When palladium ditelluride (space group P3̄m1) (at a pressure of 2 GPa) is calculated with r2SCAN, the resistivity times mean free path, ρλ (in the basal plane) is 12.87 10⁻¹⁶ Ω m² and the resistivity times mean free path, ρλ (along c) is 14.22 10⁻¹⁶ Ω m². We ran PBEsol on Ta₂MoN₃ (space group P6̄2m) and found that its resistivity times mean free path, ρλ (in the basal plane) is 13.52 10⁻¹⁶ Ω m², its resistivity times mean free path, ρλ (along c) is 6.877 10⁻¹⁶ Ω m², its Poisson's ratio (Hill average) is 0.312, its longitudinal speed of sound in a polycrystal is 6.460 km/s, its transverse speed of sound in a polycrystal is 3.374 km/s and its elastic Debye temperature is 505.1 K. When TaMo (space group P4/nmm) is calculated with PBEsol, the resistivity times mean free path, ρλ (in the basal plane) is 6.853 10⁻¹⁶ Ω m² and the resistivity times mean free path, ρλ (along c) is 7.969 10⁻¹⁶ Ω m². When B11 ZrAg (space group P4/nmm) is calculated with PBEsol, the resistivity times mean free path, ρλ (in the basal plane) is 11.57 10⁻¹⁶ Ω m² and the resistivity times mean free path, ρλ (along c) is 15.19 10⁻¹⁶ Ω m². We ran PBEsol on HfZrB₂ (space group P4/mmm) and found that its resistivity times mean free path, ρλ (in the basal plane) is 7.101 10⁻¹⁶ Ω m² and its resistivity times mean free path, ρλ (along c) is 7.158 10⁻¹⁶ Ω m². When Ru3Pt (space group P-6m2) is calculated with PBEsol, the resistivity times mean free path, ρλ (in the basal plane) is 5.091 10⁻¹⁶ Ω m² and the resistivity times mean free path, ρλ (along c) is 11.89 10⁻¹⁶ Ω m². When TiNb₂CN₂ (space group I4/mmm) is calculated with PBEsol, the resistivity times mean free path, ρλ (in the basal plane) is 5.294 10⁻¹⁶ Ω m², the resistivity times mean free path, ρλ (along c) is 26.37 10⁻¹⁶ Ω m², the Poisson's ratio (Hill average) is 0.264, the longitudinal speed of sound in a polycrystal is 8.412 km/s, the transverse speed of sound in a polycrystal is 4.764 km/s and the elastic Debye temperature is 723.0 K. When fcc aluminum (under biaxial strain of +1.5% in the (001) plane) is calculated with PBE, the resistivity times mean free path, ρλ (in the basal plane) is 4.998 10⁻¹⁶ Ω m² and the resistivity times mean free path, ρλ (along c) is 5.191 10⁻¹⁶ Ω m². When gamma-titanium aluminide (space group P4/mmm) (under biaxial strain of +3% in the (001) plane) is calculated with r2SCAN, the resistivity times mean free path, ρλ (in the basal plane) is 8.230 10⁻¹⁶ Ω m², the resistivity times mean free path, ρλ (along c) is 10.91 10⁻¹⁶ Ω m² and the mean in-plane stress, positive in tension is 4.747 GPa. When TaMoW₂ (space group P4/mmm) is calculated with PBEsol, the resistivity times mean free path, ρλ (in the basal plane) is 10.06 10⁻¹⁶ Ω m², the resistivity times mean free path, ρλ (along c) is 9.634 10⁻¹⁶ Ω m², the Poisson's ratio (Hill average) is 0.305, the longitudinal speed of sound in a polycrystal is 5.206 km/s, the transverse speed of sound in a polycrystal is 2.757 km/s and the elastic Debye temperature is 364.1 K. When AgSn3 (space group P-3m1) is calculated with PBEsol, the resistivity times mean free path, ρλ (in the basal plane) is 7.684 10⁻¹⁶ Ω m² and the resistivity times mean free path, ρλ (along c) is 12.70 10⁻¹⁶ Ω m². When IrCuGa2 (space group P4/mmm) (on the lattice of IrCuAl2) is calculated with r2SCAN, the resistivity times mean free path, ρλ (in the basal plane) is 17.41 10⁻¹⁶ Ω m² and the resistivity times mean free path, ρλ (along c) is 8.999 10⁻¹⁶ Ω m². When AuCu3-type YIn3 (space group Pm-3m) (+1% biaxial strain in the (001) plane) is calculated with PBEsol, the resistivity times mean free path, ρλ (in the basal plane) is 11.88 10⁻¹⁶ Ω m², the resistivity times mean free path, ρλ (along c) is 10.16 10⁻¹⁶ Ω m², the energy relative to the unstrained cell is 1.941 meV/atom and the mean in-plane stress, positive in tension is 1.253 GPa. When rock-salt LaS (space group Fm-3m) (-1.6% biaxial strain in the (001) plane) is calculated with PBEsol, the resistivity times mean free path, ρλ (in the basal plane) is 10.64 10⁻¹⁶ Ω m², the resistivity times mean free path, ρλ (along c) is 11.31 10⁻¹⁶ Ω m², the energy relative to the unstrained cell is 10.05 meV/atom and the mean in-plane stress, positive in tension is -4.302 GPa. When NiAs-type IrSn (under biaxial strain of +1.6% in the (0001) plane) is calculated with r2SCAN, the resistivity times mean free path, ρλ (in the basal plane) is 10.03 10⁻¹⁶ Ω m², the resistivity times mean free path, ρλ (along c) is 14.29 10⁻¹⁶ Ω m², the energy relative to the unstrained cell is 7.470 meV/atom and the mean in-plane stress, positive in tension is 3.838 GPa. We ran PBEsol on LiPd (space group P6̄m2) and found that its resistivity times mean free path, ρλ (in the basal plane) is 7.649 10⁻¹⁶ Ω m² and its resistivity times mean free path, ρλ (along c) is 32.22 10⁻¹⁶ Ω m². When β-tin (space group I4₁/amd) (at a pressure of 4 GPa) is calculated with PBE, the resistivity times mean free path, ρλ (in the basal plane) is 7.755 10⁻¹⁶ Ω m² and the resistivity times mean free path, ρλ (along c) is 9.070 10⁻¹⁶ Ω m². We ran PBEsol on TiAgAl₂ (space group P3m1) and found that its resistivity times mean free path, ρλ (in the basal plane) is 10.18 10⁻¹⁶ Ω m² and its resistivity times mean free path, ρλ (along c) is 14.67 10⁻¹⁶ Ω m². When ZrHfC₂ (space group P4/mmm) is calculated with r2SCAN, the resistivity times mean free path, ρλ (in the basal plane) is 33.20 10⁻¹⁶ Ω m², the resistivity times mean free path, ρλ (along c) is 29.89 10⁻¹⁶ Ω m², the Poisson's ratio (Hill average) is 0.195, the longitudinal speed of sound in a polycrystal is 7.101 km/s, the transverse speed of sound in a polycrystal is 4.373 km/s and the elastic Debye temperature is 614.4 K. We ran PBEsol on hcp magnesium and found that its resistivity times mean free path, ρλ (in the basal plane) is 9.639 10⁻¹⁶ Ω m² and its resistivity times mean free path, ρλ (along c) is 8.887 10⁻¹⁶ Ω m². We ran r2SCAN on LaCu₂ (space group P6/mmm) (+0.8% uniaxial deformation along [0001]) and found that its resistivity times mean free path, ρλ (in the basal plane) is 10.03 10⁻¹⁶ Ω m², its resistivity times mean free path, ρλ (along c) is 15.81 10⁻¹⁶ Ω m², its energy relative to the unstrained cell is 0.157 meV/atom and its uniaxial stress, positive in tension is 0.387 GPa. When AlB2-type niobium diboride is calculated with PBEsol, the resistivity times mean free path, ρλ (in the basal plane) is 6.185 10⁻¹⁶ Ω m² and the resistivity times mean free path, ρλ (along c) is 5.823 10⁻¹⁶ Ω m². When Zr₂Ag (space group I4/mmm) is calculated with PBEsol, the resistivity times mean free path, ρλ (in the basal plane) is 15.03 10⁻¹⁶ Ω m² and the resistivity times mean free path, ρλ (along c) is 12.60 10⁻¹⁶ Ω m². When sodium titanium disulfide (space group R3̄m) is calculated with r2SCAN, the resistivity times mean free path, ρλ (in the basal plane) is 11.13 10⁻¹⁶ Ω m² and the resistivity times mean free path, ρλ (along c) is 194.6 10⁻¹⁶ Ω m². When bcc tantalum (under biaxial strain of -0.5% in the (001) plane) is calculated with PBEsol, the resistivity times mean free path, ρλ (in the basal plane) is 4.069 10⁻¹⁶ Ω m², the resistivity times mean free path, ρλ (along c) is 4.192 10⁻¹⁶ Ω m², the energy relative to the unstrained cell is 0.731 meV/atom and the mean in-plane stress, positive in tension is -1.455 GPa. We ran r2SCAN on Nb₂WCN₂ (space group P3m1) and found that its resistivity times mean free path, ρλ (in the basal plane) is 46.64 10⁻¹⁶ Ω m², its resistivity times mean free path, ρλ (along c) is 75.27 10⁻¹⁶ Ω m², its Poisson's ratio (Hill average) is 0.224, its longitudinal speed of sound in a polycrystal is 7.918 km/s, its transverse speed of sound in a polycrystal is 4.725 km/s and its elastic Debye temperature is 705.5 K. We ran PBEsol on titanium (space group P6/mmm) (at a pressure of 4 GPa) and found that its resistivity times mean free path, ρλ (in the basal plane) is 12.32 10⁻¹⁶ Ω m² and its resistivity times mean free path, ρλ (along c) is 13.50 10⁻¹⁶ Ω m². When WSiC₂ (space group R3m) is calculated with r2SCAN, the resistivity times mean free path, ρλ (in the basal plane) is 13.38 10⁻¹⁶ Ω m² and the resistivity times mean free path, ρλ (along c) is 27.32 10⁻¹⁶ Ω m². We ran PBE on hcp Ca (space group P63/mmc) (started as Cmcm) and found that its resistivity times mean free path, ρλ (in the basal plane) is 27.06 10⁻¹⁶ Ω m² and its resistivity times mean free path, ρλ (along c) is 16.31 10⁻¹⁶ Ω m². We ran LDA on tantalum diphosphide (space group P6/mmm) and found that its resistivity times mean free path, ρλ (in the basal plane) is 6.053 10⁻¹⁶ Ω m² and its resistivity times mean free path, ρλ (along c) is 4.339 10⁻¹⁶ Ω m². When TaRhW₂ (space group P4/mmm) is calculated with r2SCAN, the resistivity times mean free path, ρλ (in the basal plane) is 6.645 10⁻¹⁶ Ω m² and the resistivity times mean free path, ρλ (along c) is 8.915 10⁻¹⁶ Ω m². We ran RPBE on rock-salt scandium monosulfide (under biaxial strain of +3% in the (111) plane) and found that its resistivity times mean free path, ρλ (in the basal plane) is 9.407 10⁻¹⁶ Ω m², its resistivity times mean free path, ρλ (along c) is 9.446 10⁻¹⁶ Ω m², its energy relative to the unstrained cell is 13.08 meV/atom and its mean in-plane stress, positive in tension is 3.840 GPa.